DFT (PBE) predicts that a (0001)-cut slab of Li3Bi (around 8 Å in thickness) has an ionization energy of 3.08 eV.

PET-OMat-S (machine-learned potential) gives the (110) surface of RuNiAl3 in I4mm (8.6 Å film) a surface energy per unit area of 1.61 J m⁻².